Calculated properties

BeO₄SiZn [No. 146], In-for-Be substitution by the study of a defect in HSE06 (with r2SCAN's lattice and size correction) => indium donor binding energy below the conduction band edge with the HSE06 hybrid functional 1.53 eV, defect acceptor ionization energy EA − EV calculated with HSE06 4.58 eV, deepest defect transition level measured from the nearer of the VBM and CBM (HSE06) 1.53 eV